{"compound": "Si₂CO₆", "space_group": "C222, #21", "method": "PBEsol+D3", "remark": "doubtful: it includes the strain energy of another functional's geometry", "E_form [eV atom⁻¹]": -2.06}
{"compound": "Hf₅As₅O₂", "space_group": "C2/m, #12", "method": "PBE", "E_form [eV atom⁻¹]": -1.32}